{"formula": "Pb₃SnS₂Se₂", "sg": "No. 25", "xc": "PBEsol", "formation enthalpy [eV per atom]": -0.51}
{"formula": "Cd2PtO4", "sg": "Cmmm", "case": "on the lattice of Ca2PtO4", "xc": "PBEsol", "calculated band-gap energy [eV]": 0.28}